Calculated properties

At the HSE06 level, interstitial H close to the a-SiO2/(-201)-oriented β-Ga2O3 interface (5.9 Å into the amorphous SiO2 from interface 2, bonded to 1 O at charge +1, bonded to 1 Si at charge -1) (remark: one site in one model; its depth differs with its charge) shows a net spin magnetic moment in charge state +1 of 0.00 μB, a shortest bond length of the H atom, to O, charge state +1 of 1.034 Å and an IAO partial charge on H (charge state +1) of 0.40 e.
At the HSE06 level, a complex of an yttrium-on-aluminum substitution and interstitial oxygen in alpha-alumina (R-3c, #167) (charge +2, spin 1, about C1 symmetry, nucleus: Al with 6 O at 1.80 to 2.04 Å, 3.19 Å from the atom with the most spin) shows a ²⁷Al nuclear quadrupole coupling constant (NQCC) of -5.60 MHz, a ηQ of 0.76, an integrated spin magnetization in the atom's Voronoi volume of 0.011 electrons, a s-projected spin magnetization within the atom's PAW sphere of 0.002 electrons, a spin-up minus spin-down p occupation in the atom's PAW sphere of 0.007 electrons and a d-orbital spin population in the atom's PAW sphere of 0.006 electrons.
According to PBEsol on HSE06 geometries, a complex of a calcium-on-aluminum substitution and a magnesium-on-aluminum substitution in aluminum nitride (charge -1, spin 1/2, about Cs symmetry, nucleus: Mg with 4 N at 2.00 to 2.08 Å, part of the defect, 2.08 Å from the atom with the most spin) (remark: the isotropic part lacks core polarization) has an A_iso(²⁵Mg) of 2.62 MHz and an anisotropic ²⁵Mg hyperfine coupling constant b (A∥ = a + 2b) of -0.26 MHz.
At the PBEsol level, diffusion of the pair of substitutional Cl and a vacancy on Si sites along the coincidence interface of Si-terminated CoSi2(111) with β-Si3N4(0001) (matched at 4:1 surface cells, rotated by 0°, Si3N4 strained by -1.2% and -1.2%) (remark: the same calculation in r2SCAN missed its lab check; an idealized interface; depends on the coverage, as the cell is narrow) shows a migration barrier along [-101] of 2.28 eV, a migration barrier along [1-21] of 2.28 eV, a lowest activation energy for migration along the boundary minus that in the bulk of 0.56 eV and a migration barrier in the easiest direction minus the bulk's, plus the segregation energy of -0.83 eV.
According to r2SCAN-D4//ωB97X-D3(BJ), the exchange reaction TaH3(CH3O)2(g) + AlH3(g) → TaH4(CH3O)(g) + AlH2(CH3O)(g) (remark: not checked against measurements; the saddle lies below the separated products) has an enthalpy of activation at 298 K (singlet pathway, from separated reactants) of -91.6 kJ mol⁻¹.
According to LC-ωPBE-D3(BJ)/SMD//B3LYP-D4, acidic hydrolytic scission of Si-H in the SiGe cluster model SiH(GeH3)2-H by H3O⁺ in water (3 further explicit waters, etchant at 1 mol/L, direct path with no adduct) (remark: this method missed its lab check; probably too high, as the hydronium must stay beside the bond) has a ΔG‡ at 25 °C (maximum rise in G from the reactants or any prior minimum) of 134.2 kJ mol⁻¹ and a decadic logarithm of the Eyring–Polanyi rate per bond in s⁻¹ at 25 °C with etchant at 1 mol dm⁻³ of -10.7.
At the r2SCAN level, a nickel interstitial defect in bixbyite indium oxide (Ia-3, #206) (charge +4) shows a Ni self-force constant along the softest principal axis of 30.1 eV/Å², an on-site force constant of Ni along the intermediate principal axis of 32.9 eV/Å² and an on-site force constant of Ni along the stiffest direction of 32.9 eV/Å².
According to rev-vdW-DF2, H2O* → OH* + H* on Cp-precovered Rh(111) (1.9 Cp/nm²) (1.57 nm² cell) (remark: not checked against measurements) has an energy of reaction with all species adsorbed separately of -0.10 eV.